[rev-vdW-DF2//r²SCAN+rVV10] bare Cu(111), reaction C4H9S* → C4H8 + SH* at a full inhibitor layer of butanethiol (bound by BuSH → C4H9S* + ½ H2; 6.1 per nm²), 1.48 nm² cell (remark: r2SCAN+rVV10 missed its lab check on layers' densities and losses): reaction energy with products at infinite separation = 1.31 eV
[HSE06-D3(BJ)//r²SCAN+rVV10 with a CCSD(T) cluster correction] otherwise H-saturated Si(001)(2×1), reaction Br* + H* → HBr(g) (recombinative desorption) at the two atoms of one dimer (Si-Br and Si-H), 2.36 nm² cell (remark: not checked against measurements): reaction energy with products at infinite separation = 3.10 eV, pre-desorption reaction energy (to adsorbed products) = 2.93 eV, desorption energy of the volatile product = 0.18 eV
[optB88-vdW//rev-vdW-DF2] splitting of surface-bound CCHCHC into 2 surface-bound CHC fragments on silicon-terminated NbSi2(10-12) (remark: not checked against measurements): surface reaction energy ΔE, each adsorbate in its own cell = -0.03 eV
[RPBE//r²SCAN+rVV10] OH-covered a-SiO2 with 4.1 OH nm⁻², reaction O-H* + O-Hf(NEtMe)3* → (O)2Hf(NEtMe)2* + HNEtMe (later ligand exchange; following O-H* + Hf(NEtMe)4 → O-Hf(NEtMe)3* + HNEtMe; the grafted Hf is bonded to one O of the surface), 1.45 nm² cell (remark: not checked against measurements; may be largely strain; one patch of a glass that a learned potential made): reaction energy with products at infinite separation = -0.84 eV, pre-desorption reaction energy (to adsorbed products) = -0.48 eV, desorption energy of the volatile product = -0.36 eV
[optB88-vdW//rev-vdW-DF2] H-elimination step cyclo[CCH2CH2CH(O)CHCH2CH2CH]* → cyclo[CCH(O)CH2CH2CCHCH2CH2]* + H* on an Rh(111) slab (remark: not checked against measurements): surface reaction energy ΔE, each adsorbate in its own cell = -0.34 eV
[RPBE//rev-vdW-DF2] decomposition of adsorbed CH3C to adsorbed CH3 and adsorbed atomic carbon on Al-terminated Al3Ta(110) (remark: not checked against measurements): surface reaction energy ΔE, each adsorbate in its own cell = 0.80 eV
[RPBE//rev-vdW-DF2] Al–I scission in adsorbed [MeC(NMe)2]AlI yielding surface-bound [MeC(NMe)2]Al and I fragments on Al/Ni-terminated NiAl(110), Me-amd: N,N'-dimethylacetamidinate (remark: this method puts whole depositions too far uphill): surface reaction energy ΔE, each adsorbate in its own cell = -0.32 eV
[r²SCAN+rVV10//rev-vdW-DF2] the reaction SiClI* → SiI* + Cl* on Si-terminated CoSi2(111) (remark: not checked against measurements): surface reaction energy ΔE, each adsorbate in its own cell = -0.26 eV
[RPBE//r²SCAN+rVV10] otherwise clean Si(111)-2×2 with adatoms, reaction Br* + H* → HBr(g) (recombinative desorption) at an adatom and the nearest rest atom (Si-Br and Ge-H), 1.54 nm² cell (remark: not checked against measurements): reaction energy with products at infinite separation = 1.77 eV, pre-desorption reaction energy (to adsorbed products) = 1.74 eV, desorption energy of the volatile product = 0.03 eV
[optB88-vdW//rev-vdW-DF2] the reaction ZrCl2* → ZrCl* + Cl* on Si-terminated ZrSi2(021) (axes c < a < b) (remark: this method puts whole depositions too far uphill): surface reaction energy ΔE, each adsorbate in its own cell = 0.09 eV
[r²SCAN+rVV10//rev-vdW-DF2] reaction of adsorbed cyclo[C(CHCH2)CHCHCHCHCH] with adsorbed O to adsorbed cyclo[C(CHCH)CHCHCHCHCH] and OH on Ru(10-11) (remark: not checked against measurements): surface reaction energy ΔE, each adsorbate in its own cell = 0.34 eV
[rev-vdW-DF2] reaction Al(EtCp)Cl* → AlCl* + (EtCp)* on Al/Co-terminated CoAl(110) (remark: this method puts whole depositions too far uphill): surface reaction energy ΔE, each adsorbate in its own cell = 0.12 eV
[optB88-vdW//r²SCAN+rVV10] bare TiN(100) surface, reaction Zr(NMe2)4 → C8H23N4Zr* + H* (by C-H scission, on the surface's metal atoms; Zr(NMe2)4 = tetrakis(dimethylamido)zirconium), 1.16 nm² cell (remark: not checked against measurements): ΔE_rxn (separated reactants → adsorbed products) = -2.82 eV
[optB88-vdW//r²SCAN+rVV10] HfO2 (amorphous, 6.7 surface F per nm²), reaction F* + BuSH → SBu* + HF (BuSH = butanethiol), 1.19 nm² cell (remark: not checked against measurements; one patch of a glass that a learned potential made; other bonds change too; the slab has a lower form): ΔE_rxn (separated reactants → adsorbed products) = -0.52 eV, reaction energy from the separated reactants to the separated products = 0.62 eV, ΔE_des (gaseous product) = 1.14 eV
[rev-vdW-DF2] CH3NH(ads) → CH2NH(ads) + H(ads) on the Mo(110) surface (remark: not checked against measurements): surface reaction energy ΔE, each adsorbate in its own cell = -0.61 eV
[r²SCAN+rVV10//rev-vdW-DF2] reaction Ni(tmeda)Cl* → NiCl* + tmeda* on Ni/Si-terminated NiSi(111), tmeda: tetramethylethylenediamine (remark: this method puts whole depositions too far uphill): surface reaction energy ΔE, each adsorbate in its own cell = -0.15 eV